crystal, space group, case, theory, remark, result
Pd7Sc3, "P-1, No. 2", "cadmium atom occupying a palladium lattice site (Cd_Pd) (site 4 of 4), 1/21 substitution", hybrid DFT (HSE06), -, average DOS within approximately ±0.4 eV of the Fermi level 0.242 states/eV per atom
MgCdZn4S6, Cm, -, PBEsol+D3, doubtful: it includes the strain energy of another functional's geometry, E_form -0.95 eV atom⁻¹